DFT results

With r²SCAN, we obtain for H4MnAs3NS6 [R3] (+1.5% biaxial strain in the (0001) plane) a mean electron mass of 1.05 m_e.
Calculations on monoclinic ordered Ge₀.₁₂₅Si₀.₈₇₅ [Cm] (+1.6% biaxial strain in (010), no Poisson relaxation) with GFN1-xTB (tight binding) (remark: doubtful) yield a mean electron mass of 0.34 m_e.